1. Hf3Al4C6 (R-3m), (0001) surface, ending in Al over C: r2SCAN tensile surface stress averaged over directions 2.5 N/m
2. cubic holmium dodecaboride (110) (No. 225), outermost layer half a plane of HoB₂, subsurface 5 B: r2SCAN tensile surface stress averaged over directions 3.3 N/m
3. monoclinic B₄Br₅La₄ (101̄) (No. 12), outermost layer Br, subsurface LaBr₂: r2SCAN+rVV10 tensile surface stress averaged over directions 0.1 N/m
4. tetragonal GdRbTe₄ (101) (No. 125), outermost layer Te, subsurface Te: r2SCAN+rVV10 tensile surface stress averaged over directions 0.7 N/m